Computed values

According to rVV10, ReMoSSe3 (space group P3m1, no. 156) (remark: doubtful) has a maximum site-projected spin moment of 0.147 μB.
According to rSCAN, La2FeAlO6 (space group R-3, no. 148) ((0001) biaxial strain, ε = +1.6%) (remark: doubtful: the cells may be in different spin or electronic states, so their differences needn't come from the stated change) has a maximum site-projected spin moment of 4.090 μB.
According to PBE, ordered MnS0.5Se0.5 (space group P-6m2, no. 187) (uniaxial strain ε = +2% along [1-100]) has a maximum site-projected spin moment of 3.622 μB.
According to PBE+U, Cd4Fe6O13 (space group Fmm2, no. 42) has a maximum site-projected spin moment of 4.210 μB.
At the PBE+U level, Tl5HgVO6 (space group P-31c) shows a maximum site-projected spin moment of 0.000 μB.
According to PBE, CoVFeSi2 (space group Pbcm) has a maximum site-projected spin moment of 1.030 μB.
According to r²SCAN, Li3Zn4VO8 (space group C2/m, no. 12) has a maximum site-projected spin moment of 0.000 μB.
At the PBE level, Gd2MnAlO6 (space group R-3, no. 148) (P = 16 GPa) shows a maximum site-projected spin moment of 6.783 μB.
According to PBE+U, Cs3Co2NiF9 (space group Cm) has a maximum site-projected spin moment of 2.780 μB.
At the r²SCAN level, Ca3CdCrO6 (space group R-3c) shows a maximum site-projected spin moment of 2.100 μB.
According to PBE+U, Rb4Cu3CoF12 (space group Amm2, no. 38) has a maximum site-projected spin moment of 2.760 μB.
According to RPBE+U, FeAl2F9 (space group P-3m1) (+2% biaxial strain in the (0001) plane) has a maximum site-projected spin moment of 4.477 μB.